Simulation summary

diamond cubic Si in Fd-3m, Ag on Si's site next to interstitial H, charge -1, spin 1/2, about Cs symmetry, nucleus: Si with 4 Si at 2.36 to 2.37 Å, 3.84 Å from the atom with the most spin, mean of 2 alike; PBEsol on HSE06 geometries (remark: not fully relaxed; the isotropic part lacks core polarization); isotropic ²⁹Si hyperfine coupling a: -28.8 MHz; axial ²⁹Si hyperfine coupling b (A∥ = a + 2b): -3.81 MHz